According to DFT-PBE, a thin (010)-oriented layer of Co1 Fe1 (≈10-Å-thick layer, film plane {110} in the underlying cubic frame, outermost Fe exchanged for W) has a calculated band gap of 0.00 eV.